[TASK] an N dangling bond (backed by two Si and one Ga) near the interface of Si3N4 on the polar faces of Al0.25Ga0.75N, 1.1 Å into the amorphous Si3N4 from interface 1, the metal face, (0001), of Al0.25Ga0.75N against Si3N4 (remark: one site in one model; the same calculation in HSE06 missed its lab check): thermodynamic charge transition level ε(0/-1) referenced to the Al0.25Ga0.75N valence band maximum = 1.32 eV
[HSE06] an O vacancy near the interface of Al2O3 on Al0.25Ga0.75N(0001), 3.6 Å into the amorphous Al2O3 from interface 1, the Ga face, (0001), of Al0.25Ga0.75N against Al2O3, at a site bonded to 3 Al (remark: one site in one model; a metastable level; includes a wider rearrangement of the stack; not converged with the cell's size; this method missed its lab check): thermodynamic charge transition level ε(+1/0) referenced to the Al0.25Ga0.75N valence band maximum = 3.03 eV, thermodynamic transition level (+1/0), energy below the conduction band edge of Al0.25Ga0.75N = 0.69 eV, E_t − E_v (+1/0), a-Al2O3 = 3.54 eV, E_CBM(a-Al2O3) − ε(+1/0) = 1.90 eV